When the second transition state in the aqueous cleavage of the B-O bond of B(OH)2-OSi(OH)3 (a cluster model of borosilicate glass) by HF2⁻ (4 further explicit waters, etchant at 1 mol/L, associative path; at this point: B-O breaks and H transfer) is calculated with ωB97M-V/SMD//B3LYP-D4, the B-O Wiberg bond order (bond to the leaving group) is 0.28, the intrinsic atomic orbital charge on the central B is 0.99 e and the intrinsic atomic orbital charge on the leaving O is -0.86 e.
When a lead substitutional on indium in InAl3P4 [P-43m] (an ordered alloy) is calculated with DD-RSH-CAM (remark: a lower state may be missing; a further charge may be stable; this method missed its lab check), the highest stable charge is 1 e and the lowest stable charge is -1 e.
We ran r²SCAN+rVV10 on a SrNbO3/t-PbTiO3 (P4mm)/SrNbO3 (001) junction with NbO2-terminated electrodes at zero bias (short circuit) (17 cation planes thick, ending in PbO, cubic perovskite SrNbO3 strained to fit the film, started as one domain, polarity named as it started) (remark: not checked against measurements; the film split into two opposed domains, so its polarization and field are only means; the relaxation didn't fully converge; carriers spilled into the film in r2SCAN+rVV10, so barriers and fields reflect a pinned band edge, not the interface) and found that its out-of-plane zero-field polarization of the structure in the film's middle is 23.7 μC/cm².
When CH3NC(CH2)N adsorbed on Al-terminated NiAl(100) is calculated with optB88-vdW//rev-vdW-DF2 (remark: the same calculation in rev-vdW-DF2 missed its lab check), the formation energy (against CH4(g), NH3(g) and H2(g)) is 0.67 eV.